{"formula": "Sc5SnTe5", "sg": "C2/m", "case": "(100) surface, 6.1 Å film", "xc": "r2SCAN", "E_vac − EF [eV]": 4.02}